DFT results

compound, theory, remark, result
F-43m Li2AgSb(110) on F-43m GaN(110), r2SCAN+rVV10 with HSE06 band edges, -, barrier height for holes going from the film to the substrate 2.58 eV; barrier height for electrons going from the substrate to the film 0.25 eV
Pm-3m NbIr3(100) on Cm B4C(010), r2SCAN+rVV10 with HSE06 band edges, this method failed a lab check: a barrier's change between two metals on one substrate, n-type barrier height 2.19 eV; p-type barrier height 1.60 eV
bilayer with WSSe on top of MoS2, r2SCAN+rVV10, -, binding energy E_b 17.95 meV/Å^2; interlayer distance 3.501 Å; interface dipole -0.077 eV
fluorite CaF2 (111) deposited on β-Mo2N (101), r2SCAN+rVV10, this method missed its lab check, electronic contribution to the film's out-of-plane dielectric constant 2.21